{"compound": "Al8Cu3Ag2", "space_group": "Cmmm", "system": "(110) slab, 20.5 Å film", "method": "HSEsol", "remark": "doubtful: it includes the strain energy of another functional's geometry", "specific surface energy [J/m²]": 1.2}
{"compound": "MoAs", "space_group": "P-6m2", "system": "(11-20) surface, 5.0 Å film", "method": "PET-MAD-S 1.6 (machine-learned potential)", "specific surface energy [J/m²]": 1.7}
{"compound": "TaTiCN", "space_group": "R3m", "system": "(11-20) slab, 6.1 Å film", "method": "HSE06 hybrid DFT", "remark": "doubtful: it includes the strain energy of another functional's geometry", "specific surface energy [J/m²]": 3.2}
{"compound": "WIr2Al", "space_group": "P4/mmm", "system": "(110) surface, 8.0 Å film", "method": "HSE12s+SOC", "remark": "doubtful: it includes the strain energy of another functional's geometry", "specific surface energy [J/m²]": 3.2}
{"compound": "CuCo6", "space_group": "C2/m", "system": "(001) slab, 7.3 Å film", "method": "MEAM (force field)", "specific surface energy [J/m²]": 2.1}
{"compound": "monoclinic ZnAs2", "system": "(001) slab, 7.8 Å film", "method": "DFT (PBEsol)", "specific surface energy [J/m²]": 0.6}
{"compound": "BaSrAu4", "space_group": "Immm", "system": "(100) surface, 4.7 Å film", "method": "BEEF-vdW", "remark": "doubtful: it includes the strain energy of another functional's geometry", "specific surface energy [J/m²]": 0.6}
{"compound": "Ti4C2PSe", "space_group": "P-6m2", "system": "(11-20) slab, 4.8 Å film", "method": "r2SCAN meta-GGA", "specific surface energy [J/m²]": 2.2}
{"compound": "tetragonal rutile SnO2", "system": "(101) slab, 5.3 Å film", "method": "DFT (PBEsol)", "specific surface energy [J/m²]": 1.5}
{"compound": "YSc2Al", "space_group": "P4mm", "system": "(110) surface, 4.7 Å film", "method": "HSEsol", "remark": "doubtful: it includes the strain energy of another functional's geometry", "specific surface energy [J/m²]": 1.2}
{"compound": "Mo3VNb", "space_group": "Cmcm", "system": "(010) slab, 15.6 Å film", "method": "SG4", "remark": "doubtful: it includes the strain energy of another functional's geometry", "specific surface energy [J/m²]": 3.4}
{"compound": "NdNaSe2", "space_group": "R-3m", "system": "(11-20) slab, 4.2 Å film", "method": "PBEsol+SOC", "specific surface energy [J/m²]": 0.6}
{"compound": "CuAu3", "space_group": "R-3m", "system": "(11-20) slab, 4.3 Å film", "method": "DFT-LDA", "remark": "doubtful: it includes the strain energy of another functional's geometry", "specific surface energy [J/m²]": 1.9}
{"compound": "Ni2Y2Te", "space_group": "P-6m2", "system": "(11-20) slab, 6.0 Å film", "method": "HSE03", "remark": "doubtful: it includes the strain energy of another functional's geometry", "specific surface energy [J/m²]": 1.1}
{"compound": "La5SiTe4", "space_group": "I4/m", "system": "(110) slab, 14.2 Å film", "method": "HSE06 hybrid DFT", "remark": "doubtful: it includes the strain energy of another functional's geometry", "specific surface energy [J/m²]": 0.6}
{"compound": "CoRu2Sc3", "space_group": "Cmmm", "system": "(010) slab, 19.9 Å film", "method": "BEEF-vdW", "remark": "doubtful: it includes the strain energy of another functional's geometry", "specific surface energy [J/m²]": 2.0}
{"compound": "CoSrAsO6", "space_group": "P312", "system": "(11-20) slab, 7.3 Å film", "method": "r2SCAN meta-GGA", "specific surface energy [J/m²]": 0.8}
{"compound": "GaCuDy2", "space_group": "P4/mmm", "system": "(110) slab, 4.9 Å film", "method": "DFT (PBEsol)", "remark": "not the ground state", "specific surface energy [J/m²]": 1.0}
{"compound": "Cu8Si", "space_group": "I4/mmm", "system": "(100) slab, 3.8 Å film", "method": "HSE06 hybrid DFT", "remark": "doubtful: it includes the strain energy of another functional's geometry", "specific surface energy [J/m²]": 1.5}
{"compound": "Ir2HfSc", "space_group": "P4/mmm", "system": "(110) slab, 8.8 Å film", "method": "r2SCAN meta-GGA", "specific surface energy [J/m²]": 1.9}
{"compound": "Pb2RuKO6", "space_group": "P2_1/c", "system": "(010) slab, 6.3 Å film", "method": "HSEsol", "remark": "doubtful: it includes the strain energy of another functional's geometry", "specific surface energy [J/m²]": 0.3}
{"compound": "HfPdNiAl", "space_group": "P-6m2", "system": "(11-20) surface, 10.4 Å film", "method": "HISS", "remark": "doubtful: it includes the strain energy of another functional's geometry", "specific surface energy [J/m²]": 2.1}
{"compound": "CsNiCl3-type CoRbCl3", "system": "(11-20) slab, 6.9 Å film", "method": "r²SCAN+rVV10", "remark": "doubtful: it includes the strain energy of another functional's geometry", "specific surface energy [J/m²]": 0.2}
{"compound": "PbCsBr3", "space_group": "Cmcm", "system": "(100) slab, 4.5 Å film", "method": "r2SCAN meta-GGA", "specific surface energy [J/m²]": 0.1}
{"compound": "filled β-Mn-type Pd2Mo3N", "system": "(001) slab, 6.8 Å film", "method": "HSE06 hybrid DFT", "remark": "doubtful: it includes the strain energy of another functional's geometry", "specific surface energy [J/m²]": 2.7}
{"compound": "NbTaSc2Ge2", "space_group": "P-4m2", "system": "(001) slab, 14.7 Å film", "method": "DFT-LDA", "remark": "doubtful: it includes the strain energy of another functional's geometry", "specific surface energy [J/m²]": 1.2}
{"compound": "B2PSb", "space_group": "R3m", "system": "(11-20) slab, 10.4 Å film", "method": "r2SCAN meta-GGA", "specific surface energy [J/m²]": 1.2}
{"compound": "NiPdGe", "space_group": "P-62m", "system": "(10-10) slab, 5.4 Å film", "method": "MACE-MPA-0 (machine-learned potential)", "specific surface energy [J/m²]": 1.4}
{"compound": "AcOBr", "space_group": "P4/nmm", "system": "(101) slab, 11.1 Å film", "method": "r²SCAN+D3(BJ)-ATM", "specific surface energy [J/m²]": 1.0}
{"compound": "Mo3Zn2N", "space_group": "P4132", "system": "(001) surface, 10.1 Å film", "method": "DFT-LDA", "remark": "doubtful: it includes the strain energy of another functional's geometry", "specific surface energy [J/m²]": 2.8}
{"compound": "Ga5NP3As", "space_group": "R3m", "system": "(11-20) slab, 7.5 Å film", "method": "r²SCAN+D3(BJ)", "specific surface energy [J/m²]": 0.8}
{"compound": "AlIrNbLi", "space_group": "F-43m", "system": "(110) slab, 8.6 Å film", "method": "vdW-DF3-opt2", "remark": "doubtful: it includes the strain energy of another functional's geometry", "specific surface energy [J/m²]": 2.4}